DFT results

crystal  space group  case  method  volume [Å³/atom]
orthorhombic InB5N3P3  #38  -  LDA  12.9
BaCaHfZrO6  I-4  +1% biaxial strain in the (100) plane  r²SCAN  14.0